Calculated properties

crystal & system & functional & result \\
\hline
gaseous Mo(Me-amd)2 & name: bis(N,N'-dimethylacetamidinato)molybdenum & ωB97X-D3(BJ) & molybdenum–nitrogen distance (centre to ligand) 2.178 Å; minimum bond angle θ(N–Mo–N) 61 °; widest angle at molybdenum between two Mo–N bonds 180 ° \\
gas-phase reaction MoOF4 + SiH3NHSiH3 → MoO(N(SiH3)2)F3 + HF & second reactant: a molecular model of an imide bridge; surface modeled: silicon nitride & ωB97X-D3(BJ) & new Mo–N bond length in the first product 1.89 Å; Mayer bond order of the new Mo-N bond in the first product 1.11; Hirshfeld charge q(Mo) in the first product 1.03 e; H–F internuclear separation for the new bond in the second-listed product 0.93 Å; MBO of the newly formed H–F bond in product 2 0.97 \\